First-principles data

## Be₅Pt (F4̄3m), under biaxial strain of -1.2% in the (001) plane
MS2 results
remark: doubtful: the gap is so narrow that the bands may be crossed or inverted
calculated direct band gap: 0.871 eV

## SrCa₄O₅ (C2/m), (001) biaxial strain, ε∥ = +1.6%, ε⊥ = 0
r²SCAN results
calculated direct band gap: 4.377 eV

## MgAu₂GeS₂Se₂ (C2)
HSE06 results
calculated direct band gap: 2.078 eV

## In₃Al₂P₃Sb₂ (R3m), at the lattice parameters of In₃Al₂P₃As₂
r2SCAN0 results
calculated direct band gap: 1.343 eV

## Te (tellurium) (P3₁21), -0.5% strain applied along the [0001] axis
mBJ results
calculated direct band gap: 0.844 eV
experiment: unstrained Te (P3121): band gap = 0.34 eV (crystalline Te)

## CdPtH6 (R-3)
LDA results
calculated direct band gap: 2.258 eV

## LiThNSe (R3̄m)
HSEsol+SOC results
calculated direct band gap: 2.784 eV

## HfSn2S6 (R-3)
HSE06+D3(BJ) results
calculated direct band gap: 1.867 eV

## Pb₂Zn₅S₅Te₂ (R3m), at the lattice parameters of Cd₂Zn₅S₅Te₂
HSE06 results
calculated direct band gap: 1.400 eV

## MgZrN₂ (I4₁/amd), (001) biaxial strain, ε∥ = -3%, ε⊥ = 0
MS-PBEl results
calculated direct band gap: 0.815 eV

## YScGaN₃ (P3m1), +0.5% strain applied along the [11̄00] axis
HSE06 results
calculated direct band gap: 2.902 eV

## LiHfIrSn (F-43m)
r²SCAN results
calculated direct band gap: 2.504 eV